Computed values

bare (110) face of RuAl, surface Ru atom (bonded to 6 Al and 4 Ru, and to O of the adsorbate; level with the adsorbate-free surface's top heavy atom) beside intact adsorbed Ti(OMe)4, adsorbed at an areal density of 1.00/nm²
functional: PBEsol ΔSCF on r2SCAN+rVV10 geometries
remark: its lab check passed, but had no case like this
Ru 3d5/2 CLS relative to the substrate component: 0.18 eV